Si–N bond cleavage in the silicon nitride cluster model Si(NHSiH3)(NH2)2-NHSiH3 by two HF molecules in aqueous solution, 3 more waters included explicitly, 1 mol dm⁻³ etchant with its components already associated, proceeds associatively | ωB97M-V/SMD//B3LYP-D4 (remark: this method missed its lab check) | electronic energy of the reactant complex relative to the isolated reactants -74.3 kJ mol⁻¹ | ΔE_elec of TS1 (Si–F formation, H transfer) vs. separated reactants -67.2 kJ mol⁻¹ | relative electronic energy of the first intermediate (adduct, separated reactants = 0) -120.6 kJ mol⁻¹ | relative electronic energy of TS2 (2 H transfers, separated reactants as zero) -116.2 kJ mol⁻¹ | E_elec rel. to isolated reactants (2nd intermediate, adduct) -160.5 kJ mol⁻¹ | ΔE_el(TS3, Si–F formation) vs. separated reactants -123.3 kJ mol⁻¹
aqueous-phase Si-N cleavage by HF + HCl in Si(NH2)2(OH)-N(SiH3)2 (SiN cluster model), 3 more waters included explicitly, 1 mol dm⁻³ etchant with its components already associated, proceeds associatively | ωB97M-V/SMD//B3LYP-D4 (remark: this method missed its lab check) | electronic energy of the reactant complex relative to the isolated reactants -99.6 kJ mol⁻¹ | ΔE_elec of TS1 (Si–F formation, H transfer) vs. separated reactants -86.1 kJ mol⁻¹ | relative electronic energy of the first intermediate (adduct, separated reactants = 0) -128.0 kJ mol⁻¹ | electronic energy of the second transition state (hydrogen transfer) with respect to the isolated reactants -127.0 kJ mol⁻¹ | E_elec rel. to isolated reactants (2nd intermediate, adduct) -177.6 kJ mol⁻¹ | ΔE_el(TS3, Si–O formation) vs. separated reactants -174.4 kJ mol⁻¹
Ge-H bond oxidation by H2O2 with NH3 in aqueous solution, GeH2(GeH3)-H cluster model of germanium, one-step oxidation mechanism, with 3 additional explicit waters, etchant as a preformed complex at 1 M | ωB97M-V/SMD//B3LYP-D4 (remark: this method missed its lab check) | electronic energy of the reactant complex relative to the isolated reactants -24.6 kJ mol⁻¹ | relative electronic energy of the product complex (separated reactants set to zero) -391.9 kJ mol⁻¹
Al–N oxidation by H2O2(aq) in AlN modeled as the Al(OH)2(H2O)-NH2 cluster, with 3 extra water molecules treated explicitly, 1 mol L⁻¹ etchant, oxidation via a multistep mechanism | ωB97M-V/SMD//B3LYP-D4 (remark: this method missed its lab check; includes the metal's uptake of water; the metal may hold too few waters) | electronic energy of the reactant complex relative to the isolated reactants -67.6 kJ mol⁻¹ | E_el(TS1) − E_el(separated reactants) for Al–O bond formation with 2 H transfers 9.5 kJ mol⁻¹ | INT electronic energy vs. separated reactants (non-water ligand added to metal, target bond unbroken) -54.8 kJ mol⁻¹ | relative electronic energy of the product complex (separated reactants set to zero) -154.6 kJ mol⁻¹
the aqueous cleavage of the Si-C bond of SiF3-CH2F (a cluster model of a low-k film, as made or after a plasma) by water, 3 further explicit waters, in pure water, associative path | ωB97M-V/SMD//B3LYP-D4 (remark: this method missed its lab check) | electronic energy of the reactant complex relative to the isolated reactants -19.1 kJ mol⁻¹ | ΔE_elec of TS1 (Si–O formation, H transfer) vs. separated reactants -0.8 kJ mol⁻¹ | electronic energy of INT (adduct) relative to infinitely separated reactants -54.7 kJ mol⁻¹ | relative electronic energy of transition state 2 (Si-C scission and H transfer, separated reactants as zero) 86.5 kJ mol⁻¹ | relative electronic energy of the product complex (separated reactants set to zero) -146.2 kJ mol⁻¹
the aqueous cleavage of the Si-O bond of Si(OSi(OH)3)F2-OSi(OH)3 (a cluster model of SiO2) by acid hydrolysis with H3O⁺, 3 further explicit waters, etchant at 1 mol/L, associative path | ωB97M-V/SMD//B3LYP-D4 (remark: this method missed its lab check; probably too high, as the hydronium must stay beside the bond) | electronic energy of the reactant complex relative to the isolated reactants -49.2 kJ mol⁻¹ | electronic energy of the Si–O bond-forming first transition state with respect to the separated reactants -24.1 kJ mol⁻¹ | relative electronic energy of the first intermediate (adduct, separated reactants = 0) -29.4 kJ mol⁻¹ | electronic energy of the second transition state (hydrogen transfer) with respect to the isolated reactants 14.8 kJ mol⁻¹ | E_elec rel. to isolated reactants (2nd intermediate, adduct) 10.4 kJ mol⁻¹ | electronic energy of the third transition state (hydrogen transfer) with respect to the separated reactants 15.7 kJ mol⁻¹
HF2⁻/NH4⁺ attack on the Si–N bond of Si(OSiH3)3–NHSiH3 (SiON cluster model) in water, 3 more waters included explicitly, 1 mol dm⁻³ etchant with its components already associated, proceeds associatively | ωB97M-V/SMD//B3LYP-D4 (remark: this method missed its lab check) | electronic energy of the reactant complex relative to the isolated reactants -32.5 kJ mol⁻¹ | ΔE_elec of TS1 (Si–F formation, H transfer) vs. separated reactants -26.9 kJ mol⁻¹ | relative electronic energy of the first intermediate (adduct, separated reactants = 0) -43.4 kJ mol⁻¹ | electronic energy of the second transition state (hydrogen transfer) with respect to the isolated reactants -30.2 kJ mol⁻¹ | E_elec rel. to isolated reactants (2nd intermediate, adduct) -76.9 kJ mol⁻¹ | electronic energy change from the separated reactants to transition state 3 (Si-N bond dissociation) -45.0 kJ mol⁻¹
Hf–N bond scission by HCl(aq) in the HfF3-NH2 cluster model of an oxidized Hf nitride surface, pathway with the new ligand coordinating to the metal first, 3 additional explicit waters, preformed etchant complex at 1 mol/L | ωB97M-V/SMD//B3LYP-D4 (remark: this method missed its lab check; includes the metal's uptake of water; the metal may hold too few waters) | electronic energy of the reactant complex relative to the isolated reactants -240.9 kJ mol⁻¹ | electronic energy of the Hf–Cl bond-forming first transition state with respect to the separated reactants -230.3 kJ mol⁻¹ | INT electronic energy vs. separated reactants (non-water ligand added to metal, target bond unbroken) -244.1 kJ mol⁻¹ | relative electronic energy of transition state 2 (Hf-N scission and H transfer, separated reactants as zero) -206.1 kJ mol⁻¹ | relative electronic energy of the product complex (separated reactants set to zero) -259.6 kJ mol⁻¹